First-principles data

a-SiO2 slab with 4.1 surface OH per nm², reaction [C4H9O3P]H* + MoCl5 → [C4H9O3P]MoCl4* + HCl at a full inhibitor layer of butylphosphonic acid (bound by BuPO3H2 + OH* → PC4H10O3* + H2O; 3.4 per nm²), less one molecule per cell,, 1.45 nm² surface unit cell, gas-phase pressure of 10 Pa / transition-state theory on rev-vdW-DF2//r2SCAN+rVV10 (remark: not checked against measurements; no saddle was found; one patch of a glass that a learned potential made; the products lie above the transition state; the slab has a lower form; with estimated vibrations) / log10 of the reaction probability per impingement at T = 400 °C -1.0
atomic H adsorbed on bare hexagonal La2O3(0001), coverage 0.83 per nm² / r2SCAN+rVV10 (remark: not checked against measurements) / adsorption energy (negative if bound) -0.81 eV / ΔE_ads relative to ½ H2(g) 1.53 eV
the reaction SiH3CH3* → CH3* + SiH3* on Ni/Si-terminated NiSi(111) / harmonic transition-state theory on r2SCAN+rVV10//rev-vdW-DF2 (remark: the same calculation in rev-vdW-DF2 missed its lab check on barriers) / log10 of the rate constant of the forward reaction in s⁻¹ at 200 °C -1.9 / log10 of the rate constant of the forward reaction in s⁻¹ at 300 °C 0.5 / log10 of the rate constant of the forward reaction in s⁻¹ at 400 °C 2.1 / log10(k_rev/s⁻¹) at 300 °C, per site at unit coverages -11.1 / log10 of the reactive sticking probability at 300 °C -10.9
monoclinic HfO2 in P21/c, As on Hf's site, charge 0, spin 1/2, about C1 symmetry, nucleus: O with 1 As at 1.80 Å and 2 Hf at 2.16 to 2.21 Å, 1.8 Å from the atom with the most spin / DD-PBE0 on HSE06 geometries (remark: this charge is never the stable one) / ¹⁷O isotropic hyperfine coupling constant -43.3 MHz / ¹⁷O anisotropic HFCC A_aniso (A∥ = A_iso + 2A_aniso) -16.9 MHz / ¹⁷O quadrupole coupling constant -7.18 MHz / atomic spin population (Voronoi partitioning) 0.098 electrons
amorphous multicomponent oxide with In, Ga and Zn cations in a mole ratio of 5:1:3, O atom (neighbours Ga at 1.82 Å (which has 4 O), In at 2.18 Å (6 O), In at 2.21 Å (6 O); 2.76 Å from the defect) at an O vacancy (charge 0; the missing O was bonded to 2 In and 1 Zn; nearest metals In at 1.4 Å, In at 2.1 Å, Zn at 2.2 Å, In at 3.2 Å and Zn at 3.3 Å), 1 eV broadening applied, energy calibrant: measured ZnO peak / r2SCAN with a full core hole (remark: not checked against measurements; a learned potential made the glass) / O K-edge absorption intensity at the top of peak 1 of 2 (as a cross section) 1.47 Mb / O K-edge XAS intensity at the top of peak 2 of 2 (as a cross section) 0.65 Mb
cubic dysprosium(III) oxide, tantalum incorporated on the dysprosium sublattice (TaDy), Wyckoff 24d, CN = 6 (O), d_avg = 2.28 Å / DD-RSH-CAM (remark: spin-orbit coupling matters here, and is left out; less sure for a partly filled d or f shell; the host's gap may be too wide) / (0/-) acceptor level above the valence band 6.16 eV / (0/-) acceptor level below the conduction band 0.58 eV
conversion of adsorbed CHCHCHCH and adsorbed oxygen into adsorbed CHCHCHC and adsorbed OH on Mo(110) / rev-vdW-DF2 / C-H bond length in the transition state (breaking bond) 1.57 Å / H–O distance in the transition state, forming bond 1.22 Å / absolute value of the transition-state imaginary frequency, frozen slab 1432 cm^-1 / total net Bader charge of the adsorbed species in the TS geometry -2.40 e / zero-point vibrational energy correction to the forward reaction barrier -0.10 eV
single extra Cu atom in B- and P-containing silicate glass (BPSG) with 3 B and 2 P per 14 Si, +1 charge state, Fermi level at the middle of the gap, averaged over supercells using the most stable site in each / PBEsol on r2SCAN geometries (remark: not checked against measurements; the glass is a bond-switching model) / heat of solution relative to bulk Cu 1.34 eV / solution energy relative to a free Cu atom -2.73 eV
Te-doped monoclinic Hf0.5Zr0.5O2 (P21/c) with 12.5% of cation sites substituted, relaxed lattice parameters and positions (zero stress), one Hf14Zr14Te4O64 SQS, no configurational averaging / HSE06 / direction-averaged clamped-strain static permittivity 22.5 / smallest principal value of εr^S (static) 18.1 / intermediate principal static dielectric constant at constant strain 22.5 / maximum principal static dielectric constant, strain-clamped 27.0
bare TiN(100) vs. a-SiO2, σ(OH) = 4.1 nm⁻², initial uptake of (2,4-dimethylpentadienyl)(ethylcyclopentadienyl)ruthenium after the inhibitor butanal (100 Pa; a full layer wherever it stays), at 10 Pa precursor / transition-state theory on r2SCAN+rVV10 (no better than guessing on published processes) (remark: this method missed its lab check on sticking probabilities; first steps on ideal surfaces, not a film's selectivity; one patch of a glass that a learned potential made; the slab has a lower form; this approach missed its lab check on selectivity; uptake on SiO2 is rough; uptake on TiN(100) may be too low) / decimal log of the ratio of uptake rates on TiN(100) and on SiO2 at 250 °C -52.9 / decimal log of the ratio of uptake rates on TiN(100) and on SiO2 at 350 °C -45.4
HfO2:Cd (Pca2₁, 6.25% cation-site substitution, 3.12% of O sites vacant for charge balance), zero stress, single Hf30Cd2O62 SQS, homogeneous polarization switching via Pbcm, O ions crossing the cation planes / r2SCAN+rVV10 (remark: not checked against measurements) / switching barrier Eb 155.7 meV per formula unit / E_reversed − E_initial (dopants fixed in place) 0.1 meV per formula unit / spontaneous polarisation along c, taken as half the switched charge 63.6 μC/cm²
scandium trialuminide in #221, Al replacing Sc at the coherent twin interface with (111) twin plane, twinned by reflection / r2SCAN (VASP) / ΔV_rel at a site remote from the fault plane -0.4 Å3
bond scission of adsorbed CH3 that gives CH2* and H* on iridium (111) / r2SCAN+rVV10//rev-vdW-DF2 (remark: not checked against measurements) / reaction energy relative to isolated adsorbed species, without coadsorbate interactions -0.17 eV
shorted thin-film capacitor of wurtzite-structured ZnO(0001) with Si-terminated NiSi2(111) as top and bottom electrodes, monodomain film of 8 cation layers, NiSi2 in the fluorite structure strained to match it, abrupt interfaces / LDA on r2SCAN+rVV10 geometries (remark: the same calculation in HSE06 missed its lab check; carriers spilled into the film in r2SCAN+rVV10, so barriers and fields reflect a pinned band edge, not the interface) / conduction-band offset from the electrode Fermi level (P away from the interface) -0.73 eV / EC − EF at the interface that the polarisation points towards -0.24 eV / Φp (P pointing away from the interface) 1.48 eV / hole Schottky barrier height with polarization pointing toward the interface 0.99 eV
beta-silicon nitride, yttrium incorporated on the silicon sublattice (YSi), charge +1, spin 1, about Cs symmetry, nucleus: Si with 4 N at 1.70 to 1.78 Å, 1.78 Å from the atom with the most spin / HSE06 / atomic spin population (Voronoi partitioning) -0.003 electrons / s contribution to the site's PAW-sphere spin magnetisation -0.005 electrons / p-projected spin magnetization within the atom's PAW sphere -0.012 electrons / d contribution to the site's PAW-sphere spin magnetisation 0.008 electrons
rock salt Al0.83Sc0.17N with compensating vacancies on 4.17% of the cation sites and compensating vacancies on 4.17% of the N sites, relaxed lattice parameters and positions (zero stress), one Al38Sc8N46 SQS, no configurational averaging / LDA (remark: the same calculation in r2SCAN+rVV10 missed its lab check) / ΔE relative to wurtzite 17.7 meV per formula unit